DFT results

Q: What does DFT-LDA give for Ba₂BiTaO₆ (I4/m) (remark: doubtful)?
A: The average of the 4 shortest interatomic distances from the Ba site is 2.703 angstrom.

Task: estimate the SCAN result for RbPbI₂Br (Pmmm) (external pressure of 2 GPa) (remark: doubtful).
Answer: CBM effective mass 0.22 m₀

Q: What does DFT-LDA give for Ta₄Co₇Ag (C2/m) (remark: doubtful: it includes the strain energy of another functional's geometry)?
A: The formation enthalpy is -0.1 eV per atom.

Task: estimate the r²SCAN result for W₃MoO₁₂ (Pmm2) (remark: doubtful).
Answer: CBM effective mass 0.27 m₀